formula  space group  case  theory  result
Y-Zr-Ag compound Y2ZrAg3  P-3m1  -  PET-OMat-S (machine-learned potential)  formation energy -0.19 eV per atom
Na3HgF6 (sodium mercury fluoride)  R3  -  PET-MAD-S 1.6 (machine-learned potential)  lowest zone-center optical phonon frequency (negative if imaginary) 106.7 1/cm
cubic zirconium(IV) carbide  -  under uniaxial strain of +1% in the [111] direction  DFT-r2SCAN  density of states within about 0.2 eV of the Fermi energy 0.133 states/eV per atom; energy relative to the unstrained structure 1.644 meV/atom; uniaxial stress (tension positive) 4.041 GPa
KZnP (potassium zinc phosphide)  P-6m2  -  MS1  formation energy -0.46 eV per atom